First-principles data

1. Ga8In2As5Sb5 (space group No. 1), neutral arsenic vacancy defect (Vac_As) (site 5 of 5), 40-atom host supercell: DFT-PBEsol calculated energy of the lowest unoccupied state relative to the highest occupied state 0.000 eV
2. ordered Sn0.5Ge0.5O2 (space group No. 65): rVV10 V/N 11 Å^3/atom
3. VScSi2 (space group No. 31): PET-OMAD-S (machine-learned potential) (remark: without LO-TO splitting) highest-frequency Γ mode without LO–TO splitting 437 cm-1
4. MoSnS4 (space group No. 8), sheet, number of layers: 1: PBE+D3(BJ) DOS within ~0.2 eV of E_F 0.354 states/eV per atom
5. δ-GaSe, sheet, 3 layers thick: PBE+D3(BJ) cleavage energy 0.3 J m⁻²
6. AlCoO3 (space group No. 148), (11-20) surface plane, 9.6 Å slab: PBE+U (remark: doubtful: it includes the strain energy of another functional's geometry) surface energy σ 2.3 J m⁻²
7. AlInCu2O4 (space group No. 164), (11-20) surface plane, 4.6 Å slab: PBEsol+U (remark: doubtful: it includes the strain energy of another functional's geometry) surface energy σ 1.2 J m⁻²
8. TiSi2, (001) film, t ≈ 7 Å, outermost Si atoms replaced with W: DFT-PBEsol work function Φ 5.0 eV
9. AgNO2 (space group Imm2), sheet, 2 layers: DFT (LDA) electron affinity (EA) 6.0 eV
10. Ga2In2AlSb5 (space group No. 1): DFT-HSE06 (remark: doubtful: it includes the strain energy of another functional's geometry) ΔE_mix vs. C2 In3Ga2Sb5 and C2 Al3Ga2Sb5 0.915 meV/atom
11. GeSb2SeTe3 (space group No. 160), sheet, number of layers: 1: DFT-HSE06 (remark: doubtful) electron affinity (EA) 4.8 eV
12. TlCsP2S6 (space group No. 44), (1 0 0) surface plane, 14.2 Å slab: DFT-PBE E_vac − E_VBM 5.5 eV
13. Co4CuZnS8 (space group No. 216): DFT-PBE V/N 16 Å^3/atom
14. ZnSiN2 (space group R3m), (11-20) surface, 7.7 Å film: DFT-PBE surface energy σ 1.0 J m⁻²
15. c-Si: vdW-DF-cx calculated minimum direct band gap 2.537 eV; vs experiment: smallest direct gap = 3.4 eV (298 K, at Γ)
16. GaAlB10N10As2 (space group No. 1): GFN1-xTB (tight binding) V/N 12 Å^3/atom
17. Mo2Co2NiSi4 (space group P3m1), (11-20) surface, 3.7 Å film: DFT-PBEsol surface energy σ 2.1 J m⁻²
18. rock-salt SnSe (space group No. 225), (0 0 1) surface plane, 12.0 Å slab: DFT-PBE surface energy σ 0.1 J m⁻²
19. AlGaInAs3 (space group No. 156): DFT-PBEsol (remark: doubtful: the gap is so narrow that the bands may be crossed or inverted) calculated minimum direct band gap 0.141 eV
20. β-Ge3N4 (space group No. 176), (0001) surface plane, 7.8 Å slab: HSE06@PBE calculated energy band gap 1.9 eV
21. CdAgLi2, (110) film, ~9 Å thick: vdW-DF-C09 DOS within ~0.2 eV of E_F 0.518 states/eV per atom
22. ZnS, (10-10) film, t ≈ 10 Å, outermost S atoms replaced with Se: DFT-PBE calculated minimum direct band gap 1.770 eV
23. AlInO3 (space group No. 8): DFT (LDA) V/N 11 Å^3/atom
24. Al2InSc2N5 (space group No. 12): PET-OMAD-S (machine-learned potential) shear modulus (VRH average) 141.0 GPa, Young's modulus E in the Hill approximation 343.7 GPa
25. CoNi3Si8 (space group Pm-3m), neutral Ni vacancy, 24-atom cell, from the pure elements: PW91 (remark: doubtful: it includes the strain energy of another functional's geometry) defect formation enthalpy ΔH_f 2.5 eV
26. ordered Sn0.25Si0.75 (space group No. 156), neutral silicon vacancy defect (Vac_Si) (next to 4 Si), 36-atom host supercell: DFT-HSE06 (remark: doubtful) net spin magnetic moment per cell 0.000 μ_B
27. ordered Mg0.25Zn0.75O (space group No. 8): PBE+D3(BJ) formation energy -1.8 eV per atom
28. ordered Sn0.125Ge0.25Si0.625 (space group No. 156), gallium-for-germanium substitution (Ga_Ge) (next to 1 Ge and 3 Si), 1 in every 8 substituted: DFT-PBEsol substitution energy E_sub 0.0 eV
29. Al2InAsSb2 (space group No. 8), (0 1 0) surface plane, 8.7 Å slab: DFT-PBE calculated energy band gap 0.9 eV
30. ordered Ge0.25Si0.75O2 (space group No. 71), neutral silicon vacancy defect (Vac_Si) (site 1 of 2), 48-atom host supercell: DFT-PBEsol mean outward NN displacement Δr around the defect 0.126 Å, displacement d_max of the most displaced host atom 0.210 Å
31. ordered In1.5Ga0.5O3 (space group No. 146), tungsten-for-indium substitution (W_In) (site 3 of 3), 1 in every 12 substituted: revPBE (remark: doubtful: the moment doesn't fit the electron count, so bands are partly filled on this k-mesh) net spin magnetic moment per cell 2.037 μ_B, max. atomic spin moment m_s 1.393 μ_B
32. KTl2Li3I3Br3 (space group Cm): DFT-PBEsol V/N 30 Å^3/atom